With AM05, we obtain for the (11-20) surface of Ni2Au3CuSn6 (P-31m) (3.6 Å film) a calculated Eg of 0.00 eV.